According to rev-vdW-DF2, the reaction C2H2* → 2 CH* on Rh(111) precovered with 6.0 CO per nm² (1.01 nm² cell) has a length of the breaking C-C bond at the TS of 2.31 Å, an imaginary frequency of the transition state (magnitude, rigid slab) of 221 cm^-1, a Bader charge on the adsorbate in the transition state (net) of -0.33 e and a zero-point energy correction to the forward activation energy of -0.07 eV.
According to rev-vdW-DF2, the reaction CH3C(C)CO* → CH3CC* + CO* on Ru(0001) has a length of the breaking C-C bond at the TS of 2.00 Å, an imaginary frequency of the transition state (magnitude, rigid slab) of 455 cm^-1, a Bader charge on the adsorbate in the transition state (net) of -1.00 e and a zero-point energy correction to the forward activation energy of -0.08 eV.
At the rev-vdW-DF2 level, the surface reaction CCH2CH2CCCH2CHC_ads → CCH2CH2C_ads + CCH2CHC_ads over Ir(211) shows a length of the breaking C-C bond at the TS of 1.83 Å, an imaginary frequency of the transition state (magnitude, rigid slab) of 344 cm^-1, a Bader charge on the adsorbate in the transition state (net) of -0.95 e and a zero-point energy correction to the forward activation energy of -0.09 eV.
According to rev-vdW-DF2, decomposition of adsorbed CH3C(CH3)NCCH2 to adsorbed CH3C(CH3)NC and adsorbed CH2 on Ni/Si-terminated NiSi(111) has a length of the breaking C-C bond at the TS of 2.03 Å, an imaginary frequency of the transition state (magnitude, rigid slab) of 337 cm^-1, a Bader charge on the adsorbate in the transition state (net) of -2.62 e and a zero-point energy correction to the forward activation energy of -0.08 eV.
At the rev-vdW-DF2 level, the reaction cyclo[CCHCHCHCHCH]* → CHCHCHCHCHC* on Si-terminated tetragonal MoSi2(112) (remark: the surface itself rearranges; a much lower path may exist) shows a length of the breaking C-C bond at the TS of 2.06 Å, an imaginary frequency of the transition state (magnitude, rigid slab) of 338 cm^-1, a Bader charge on the adsorbate in the transition state (net) of -1.83 e and a zero-point energy correction to the forward activation energy of -0.12 eV.
At the rev-vdW-DF2 level, the surface reaction CCCHCHCC_ads → CHCHCC_ads + C2_ads over Mo(321) shows a length of the breaking C-C bond at the TS of 1.94 Å, an imaginary frequency of the transition state (magnitude, rigid slab) of 375 cm^-1, a Bader charge on the adsorbate in the transition state (net) of -3.02 e and a zero-point energy correction to the forward activation energy of -0.08 eV.